Within rev-vdW-DF2, TiCl3 in R-3c is found to have a calculated density of 2.94 g/cm³, a ΔE vs. competing phases of 72 meV atom⁻¹ and a total density of states (TDOS) at E_F of 0.96 per eV per atom. As measured, TiCl3 (hexagonal) has a density of 2.64 g/cm³ (298 K).
RhIrPt in #156 was studied in r²SCAN, where its calculated density equals 18.80 g/cm³, its ΔE vs. competing phases equals 17 meV atom⁻¹, its cohesive energy (E_coh) equals 6.10 eV atom⁻¹ and its total density of states (TDOS) at E_F equals 1.26 per eV per atom.
HfZrTa4Si2 in #119 was studied in PBE, where its calculated density equals 11.91 g/cm³, its ΔE vs. competing phases equals 46 meV atom⁻¹, its cohesive energy (E_coh) equals 7.25 eV atom⁻¹ and its total density of states (TDOS) at E_F equals 0.63 per eV per atom.
CeVB4 in #191 was studied in r²SCAN, where its calculated density equals 6.59 g/cm³, its ΔE vs. competing phases equals 33 meV atom⁻¹, its cohesive energy (E_coh) equals 6.26 eV atom⁻¹ and its total density of states (TDOS) at E_F equals 0.57 per eV per atom.
Rb3AgTe2 in #167 was studied in r²SCAN, where its calculated density equals 3.63 g/cm³, its ΔE vs. competing phases equals -9 meV atom⁻¹ and its cohesive energy (E_coh) equals 2.58 eV atom⁻¹.
Within r²SCAN, Na2CdO2 in #60 is found to have a calculated density of 4.34 g/cm³, a ΔE vs. competing phases of 8 meV atom⁻¹ and a cohesive energy (E_coh) of 3.12 eV atom⁻¹.
Within r²SCAN, Nb3Ni2Os7 in P4/mmm is found to have a calculated density of 16.71 g/cm³, a cohesive energy (E_coh) of 7.26 eV atom⁻¹ and a total density of states (TDOS) at E_F of 0.86 per eV per atom.
HfMo in #129 was studied in PBE, where its calculated density equals 12.17 g/cm³, its cohesive energy (E_coh) equals 6.38 eV atom⁻¹ and its total density of states (TDOS) at E_F equals 1.23 per eV per atom.
Within r2SCAN+rVV10, RbKPd in #216 is found to have a calculated density of 3.19 g/cm³, a ΔE vs. competing phases of 167 meV atom⁻¹ and a cohesive energy (E_coh) of 1.91 eV atom⁻¹.
LuSBr in #129 was studied in r2SCAN+rVV10, where its calculated density equals 5.92 g/cm³, its ΔE vs. competing phases equals 194 meV atom⁻¹ and its cohesive energy (E_coh) equals 5.08 eV atom⁻¹. Experimentally, LuSBr (FeOCl type, Pmmn) has a density of 5.67 g/cm³ (X-ray density).
Cu2CrO5 in #88 was studied in r2SCAN+U, where its calculated density equals 4.72 g/cm³.
Within r²SCAN, Zr2Ti2MoCu in #129 is found to have a calculated density of 6.79 g/cm³, a ΔE vs. competing phases of 37 meV atom⁻¹, a cohesive energy (E_coh) of 5.12 eV atom⁻¹ and a total density of states (TDOS) at E_F of 1.06 per eV per atom.